## dissociation of adsorbed HCHO into CH2* and O* on Ru(0001) carrying 0.6 p-cymene per nm², 1.59 nm² cell, cymene: p-cymene
RPBE//rev-vdW-DF2 results
remark: any barrier to entering the layer is left out
transition-state level on the energy profile, with the gas-phase reactant as zero: 0.37 eV

## Ge(111), with one Br on each top Ge atom, etch step (*Ge)2GeBr2 + H2O(g) → (*Ge)GeBr2(OH) + *GeH (H2O breaking the Ge-Ge back bond; once the site has reacted with 1 Br2), 1.25 nm² cell
rev-vdW-DF2//r²SCAN+rVV10 results
remark: not checked against measurements; an adsorbed atom starts beneath the surface; includes the strain of a crowded layer; other bonds change too
ΔE_rxn (separated reactants → product): -2.32 eV

## half-monolayer (2×1) phase of O in triply coordinated sites on Mo(110), C atom (in C11H19O2; bonded to O and 2 C; one of 2 alike) of reacted 2,2,6,6-tetramethyl-3,5-heptanedione (enol) (split into C11H19O2 (on Mo) and H (on O)), coverage 0.55 × 10¹⁴ cm⁻²
r²SCAN+rVV10 results
remark: other products may be lower
C-O bond distance: 1.30 angstrom
smallest bond length d(C–C): 1.39 angstrom
largest bonded C–C distance: 1.53 angstrom
perpendicular height above the outermost heavy atom of the adsorbate-free substrate: 1.9 angstrom

## hydrogenated amorphous silicon carbide (a-SiC:H, 42 at.% H, Si40C44H60 cell), reaction Si-H + H2S → Si-SH + H2 of one molecule with one Si-H bond, one representative scissile bond of 1.51 Å, first coordination shells: 1 H and 3 C around the attacked Si, 1 Si around the leaving H
rev-vdW-DF2 on r²SCAN+rVV10 geometries results
remark: the same calculation in r2SCAN+rVV10 missed its lab check on reaction energies; the glass is a bond-switching model
energy of reaction (referenced to the free gas and pristine glass, with the byproduct desorbed to the gas phase, negative when favorable): 0.48 eV

## the reaction SiH4* → SiH3* + H* on Si-terminated MnP-type RhSi(011) (axes b < a < c) precovered with 4.4 PF3 per nm², 1.58 nm² cell
rev-vdW-DF2 results
remark: not checked against measurements; an adsorbed state may be short-lived; it may split as it lands
energy of reaction with all species adsorbed separately: -0.44 eV

## an extra Mg atom in amorphous Zn2SiO4, charge 0, mean over cells' lowest sites
r²SCAN+rVV10 on r²SCAN geometries results
remark: not checked against measurements; a learned potential made the glass; charge or spin leaves the guest in some cells
E_sol vs. bulk Mg: -2.44 eV
incorporation energy relative to an isolated Mg atom: -4.25 eV

## Co_i in amorphous TiSi2O6, q = +3, ensemble mean over amorphous models, lowest-energy site in each
r2SCAN results
remark: a learned potential made the glass
q_Bader(Co): 1.67 e
spin moment of the whole cell (N↑ − N↓): 4 Bohr magnetons

## clean In0.5Ga0.5As(110), F atom (bonded to In of the surface) of reacted SF6 (split into F3S (with no bond to the surface), F (on In), F (on As) and F (on Ga)), coverage 0.69 × 10¹⁴ cm⁻²
r²SCAN ΔSCF on r²SCAN+rVV10 geometries results
remark: its lab check passed, but had no case like this; the alloy is an ordered stand-in; other products may be lower
F 1s core-level binding energy (CLBE, from the surface's pre-adsorption vacuum level, aligned to one measured peak): 689.20 eV

## reaction Co(tmeda)Cl2(g) + CH3CH(CH3)OH(g) → Co(s) + tmeda(g) + CH3C(CH3)O(g) + 2 HCl(g), tmeda: tetramethylethylenediamine
RPBE//rev-vdW-DF2 results
remark: this method missed its lab check, putting depositions too far uphill
electronic energy change of the reaction, ΔE: 1.08 eV
reaction free energy at 200 °C with each gas at 1 bar: -0.64 eV
reaction free energy at 300 °C with each gas at 1 bar: -0.93 eV
reaction free energy at 400 °C with each gas at 1 bar: -1.22 eV

## reaction Al(CH2CHCH2)(N(CH3)2)2* → Al(CH2CHCH2)(N(CH3)2)* + N(CH3)2* on Al-terminated Ni2Al3(10-11)
r²SCAN+rVV10//rev-vdW-DF2 results
remark: this method puts whole depositions too far uphill
energy of reaction with all species adsorbed separately: -0.61 eV

## amorphous In-Ga-Zn oxide (In:Ga:Zn = 1:3:6), O atom (bonded to 1 In, 2 Ga and 1 Zn; 3.85 Å from the defect) at interstitial H (charge -1; as a hydroxyl; nearest metals Zn at 2.4 Å, Ga at 2.4 Å, Ga at 2.6 Å, Ga at 2.8 Å and Zn at 3.1 Å)
r2SCAN results
remark: such values missed their lab check; a learned potential made the glass; metals trap two of the electrons, and in HSE06 such forms are almost never as stable as charge +1
¹⁷O QCC (C_Q): -1.94 MHz
electric-field-gradient (EFG) asymmetry η: 0.09

## loss of one Cl atom from adsorbed IrCl3 to the Ir(111) surface, leaving IrCl2* and Cl*, at a CH3 precoverage of 7.8 per nm², cell cross-section 1.03 nm^2
harmonic transition-state theory on r²SCAN+rVV10//rev-vdW-DF2 results
remark: the same calculation in rev-vdW-DF2 missed its lab check on clean surfaces' barriers; may be too fast, as any rise to the separated fragments isn't counted
log10 of the rate constant of the forward reaction in s⁻¹ at 200 °C: 3.4
log10 of the rate constant of the forward reaction in s⁻¹ at 300 °C: 5.1
log10 of the rate constant of the forward reaction in s⁻¹ at 400 °C: 6.3
log10(reaction probability per collision from the gas) at 300 °C, site blocking by the layer ignored: 0.0

## C_i near the a-Al2O3/a-InGaZn4O7 interface, 5.7 Å into the amorphous InGaZn4O7 from interface 2, bonded to 3 O at charge +4, bonded to 1 In + 2 O at charge +2
HSE06 results
remark: one site in one model; its depth differs with its charge; this method missed its lab check
isotropic C-13 hyperfine parameter of the atom with the largest spin population, charge +3: 544.3 MHz

## monoclinic HfO2, pair made of a calcium-on-hafnium substitution and a hydrogen interstitial defect (Ca(Hf)–H(i)), N↑ − N↓ equivalent to 1 μB at q = -2 and 0 μB at q = -3, higher-lying local minimum at q = -2
r2SCAN results
remark: one charge is never the lowest (negative U); the pair isn't bound at some charges
mass-weighted displacement ΔQ between charge states -2 and -3: 4.20 amu^½ Å
maximum ionic displacement between the -2 and -3 charge states: 0.53 angstrom

## bare Ta(110), ordered monolayer of the phosphonic acid C12H11O3P (R-PO(OH)2 → RPO3H* + ½ H2, R = biphenyl-4-yl), 3.72 molecules per nm², 2 per cell
optB88-vdW on rev-vdW-DF2 geometries results
remark: not checked against measurements
per-molecule reaction energy ΔE_r (from the uncoated surface and gaseous reactant, ΔE_r < 0 favorable): -3.98 eV

## host Si-O bond close to the interface of an amorphous La2O3 film on amorphous SiO2, 2.7 Å into the amorphous SiO2 from interface 1, total charge 0, reaction: Si-O + HCl → Si-Cl + H-O
r2SCAN results
remark: one path at one site in one model; not checked against measurements
initial-state energy relative to the isolated neutral site and gas-phase HCl: -0.20 eV
E_TS − E(site⁰) − E(HCl, gas): 2.76 eV
formation energy of the final state from the neutral site and gas-phase HCl: -0.72 eV

## SiH3Cl* → SiH3* + Cl* on the Si-terminated CoSi2(111) surface with 1.8 PF3/nm² preadsorbed, cell cross-section 1.12 nm^2
RPBE//rev-vdW-DF2 results
remark: the reactant is unbound in this method, so this means little
forward activation barrier from the adsorbed reactant: 0.95 eV

## gaseous GaEt, name: ethylgallium
G0W0@ωB97X-D3(BJ)//ωB97X-D3(BJ) results
remark: not checked against measurements
electron binding energy of occupied level 2, numbered downward from the highest with degenerate levels taken together: 12.1 eV
electron binding energy of occupied level 3, numbered downward from the highest with degenerate levels taken together: 12.4 eV
electron binding energy of occupied level 4, numbered downward from the highest with degenerate levels taken together: 12.7 eV
electron binding energy of occupied level 5, numbered downward from the highest with degenerate levels taken together: 14.7 eV
electron binding energy of occupied level 6, numbered downward from the highest with degenerate levels taken together: 15.1 eV
electron binding energy of occupied level 7, numbered downward from the highest with degenerate levels taken together: 19.9 eV

## the reaction SiH2Cl2* → SiH2Cl* + Cl* on Ni/Si-terminated NiSi(111) precovered with 1.3 iPr-amd per nm², 1.54 nm² cell, iPr-amd: N,N'-diisopropylacetamidinate
harmonic transition-state theory on rev-vdW-DF2 results
remark: this method missed its lab check on clean surfaces' barriers
log10 of the rate constant of the forward reaction in s⁻¹ at 200 °C: 6.3
log10 of the rate constant of the forward reaction in s⁻¹ at 300 °C: 7.3
log10 of the rate constant of the forward reaction in s⁻¹ at 400 °C: 7.9
log10 of the site-normalized backward rate constant in s⁻¹ at unit coverages, 300 °C: -2.2
log10(reaction probability per collision from the gas) at 300 °C, site blocking by the layer ignored: -4.3

## CoCl2(10-14) plus one CoCl2 unit, reaction Co* + 2 Cl* + N2H4(g) → CoCl2(N2H4)(g) at the added Co atom (originally bonded to 4 Cl), 1.49 nm^2 surface supercell
rev-vdW-DF2//r²SCAN+rVV10 results
remark: not checked against measurements; its electronic state is in doubt
overall reaction energy per atom removed: 0.06 eV

## pristine hexagonal-phase La2O3(0001) slab after HF adsorption at 5.8 per nm², removal of one surface atom as H2O(g), 1.20 nm^2 surface supercell
r²SCAN+rVV10 results
remark: not checked against measurements; a rebuilt layer, which a real surface needn't reach; an upper bound
removal energy at the easiest site found, with any ligands taken from the surface: 2.52 eV

## amorphous SiO2 surface with 4.1 OH groups per square nanometer, reaction O-H* + O-La(OH)2* → (O)2La(OH)* + H2O (condensation; following O-H* + LaCp3 → O-La(C5H5)2* + CpH and then O-La(C5H5)2* + H2O → O-La(C5H5)(OH)* + CpH and then O-La(C5H5)(OH)* + H2O → O-La(OH)2* + CpH; the grafted La is bonded to two O and three OH of the surface), slab area 1.45 nm² per cell
HSE06-D3(BJ)//r²SCAN+rVV10 results
remark: one patch of a glass that a learned potential made; other bonds change too
calculated thin-slab band gap including surface states at the transition state: 6.81 eV
calculated energy gap of the reacted thin slab including surface states once any gaseous product has left: 6.39 eV
post-reaction HOMO level of the slab relative to E_vac (any gaseous by-product removed): -7.92 eV
post-reaction slab LUMO (vs. vacuum, any volatile product removed): -1.53 eV

## the reaction cyclo[CCHCH2CH2CHCHCHCH]* → cyclo[CCHCH2CHCHCHCHCH]* + H* on Al/Cu-terminated θ-CuAl2(101)
harmonic transition-state theory on RPBE//rev-vdW-DF2 results
remark: the barrier may be too low, as DFT didn't follow the whole path
log10 of the rate constant of the forward reaction in s⁻¹ at 200 °C: -0.3
log10 of the rate constant of the forward reaction in s⁻¹ at 300 °C: 2.1
log10 of the rate constant of the forward reaction in s⁻¹ at 400 °C: 3.8
log10 of the site-normalized backward rate constant in s⁻¹ at unit coverages, 300 °C: 3.1

## amorphous gallium-zinc oxide (1:1 Ga:Zn), Zn atom (bonded to 4 O; to 3 O without the defect; 3.58 Å from the defect) at an O vacancy (charge +2; the missing O was bonded to 2 Ga and 1 Zn; nearest metals Zn at 2.0 Å, Ga at 2.2 Å, Ga at 2.9 Å, Zn at 3.3 Å and Ga at 3.5 Å)
r2SCAN results
remark: such values missed their lab check; a learned potential made the glass
⁶⁷Zn NQCC (C_Q): 42.6 MHz
electric-field-gradient (EFG) asymmetry η: 0.35

## gaseous HfCl3(hmds), name: (bis(trimethylsilyl)amido)trichlorohafnium
ωB97M-V//ωB97X-D3(BJ) results
energy change of the cation on relaxation from the neutral geometry: -0.59 eV
anion relaxation energy (E_relaxed − E_neutral geometry): -0.74 eV

## the aqueous oxidation of the Si-Si bond of Si(SiH3)F2-SiH3 (a cluster model of silicon) by HO2⁻, 1 further explicit water, etchant at 1 mol/L, multistep oxidation
ωB97M-V/SMD//B3LYP-D4 results
remark: this method missed its lab check; with so few waters the separated reactants lie too high, so the etchant seems too reactive
electronic energy of the fourth transition state relative to the separated reactants (2 Si-O bonds form, Si-Si breaks, O-O breaks and H transfer): -87.1 kJ/mol
electronic energy of the product complex relative to the isolated reactants: -676.6 kJ mol⁻¹

## cubic BN (F-43m) with Be on 6.25% of the B sites (5.3×10²¹ cm⁻³), periodic array of neutral dopants, at the undoped r2SCAN lattice, no spin-orbit coupling
TASK on r²SCAN geometries results
remark: not checked against measurements
E_V − E_F (undoped host with the same number of holes in jellium): 0.516 eV

## clean (010) face of beta-Ga2O3, etch step *Ga + *OH + HCl(g) → *Ga-Cl + H2O(g) (HCl turning OH into H2O; once the site has reacted with 1 HCl), supercell cross-section 1.37 nm²
HSE06-D3(BJ)//r²SCAN+rVV10 results
remark: not checked against measurements; a barrierless path may exist; a higher saddle may lie on the way; includes a rearrangement after desorption; the surface is metastable, as it has a lower form
overall energy barrier (largest increase from any state to a subsequent one, including desorption): 1.32 eV

## amorphous In-Ga-Zn oxide (In:Ga:Zn = 4:2:3), O atom (neighbours Ga at 1.91 Å (which has 5 O), Ga at 2.13 Å (5 O), Ga at 2.23 Å (5 O), In at 2.25 Å (5 O)), defect-free, quenched sample 6, 1 eV broadening, energy scale calibrated to ZnO's measured peak
LAK with a full core hole on r²SCAN geometries results
remark: not checked against measurements; a learned potential made the glass
O K-edge absorption intensity at the top of peak 1 of 3 (as a cross section): 1.25 Mb
peak absorption cross section at the oxygen K edge (2nd peak out of 3): 0.57 Mb
O K-edge absorption cross section at the 3rd of 3 peaks: 0.70 Mb

## amorphous Ga-Zn oxide (Ga:Zn = 1:2), 10 non-hydroxyl O atoms (those within 4 Å of the defect) at interstitial H (charge -1; as a hydroxyl; nearest metals Zn at 2.4 Å, Zn at 2.6 Å, Zn at 2.6 Å, Zn at 2.6 Å and Zn at 2.7 Å)
r2SCAN results
remark: not checked against measurements; a learned potential made the glass; metals trap two of the electrons, and in HSE06 such forms are almost never as stable as charge +1; includes a lasting rearrangement of the glass; without the cell's charged background, about 0.2 eV higher per unit of positive charge
mean O 1s binding energy shift in the initial-state approximation, relative to the same atoms without the defect: -0.01 eV

## amorphous In-Ga-Zn oxide (In:Ga:Zn = 1:4:1), O atom (of a hydroxyl; neighbours Ga at 1.84 Å (which has 4 O), Zn at 2.05 Å (4 O); H at 0.981 Å; 0.98 Å from the defect) at interstitial H (charge +1; as a hydroxyl; nearest metals Ga at 2.4 Å, Zn at 2.5 Å, Ga at 3.1 Å, Ga at 3.2 Å and Ga at 3.3 Å), 1 eV broadening, energy scale calibrated to ZnO's measured peak
r²SCAN with a full core hole results
remark: such values missed their lab check; a learned potential made the glass; includes a lasting rearrangement of the glass
O K-edge XANES onset energy at σ = 0.25 Mb: 533.87 eV
centre of gravity of the oxygen K-edge X-ray absorption spectrum over 528–548 eV: 539.41 eV
O K-edge XAS peak position (1st of 2 peaks): 537.1 eV
energy of the 2nd of 2 peaks in the O K-edge XANES: 545.5 eV

## SiO2 on Si0.5Ge0.5(001) strained to Si, Si dangling bond (backed by two Si and one Ge, a centre of the Pb family) near the interface, 0.9 Å into the Si0.5Ge0.5 from interface 1, total charge 0, reaction: Si• + HCl → Si-Cl + H
HSE06 results
remark: one path at one site in one model; the released atom ends up bonded, not free; not checked against measurements
initial-state energy, E_IS, with the lone neutral dangling bond and HCl in the gas phase as the energy zero: 0.58 eV